Computed values

hydrogen adatom on the aluminum-terminated NiAl(100) surface by rev-vdW-DF2 -> net QTAIM charge on the adsorbate -0.72 e, adsorption-induced work function change at a coverage of one adsorbate per 1.0 nm² 0.15 eV, upper end of the adsorbate's harmonic vibrational spectrum 1761 cm-1